Computed values

Q: What does HSE06 give for Ga3Al3In2P6Sb2 [Cm, No. 8] (remark: doubtful: it includes the strain energy of another functional's geometry)?
A: The energy of mixing ΔE_mix (reference states: InGa3P3Sb and InAl3P3Sb, both in space group P3m1) is 1.422 meV/atom.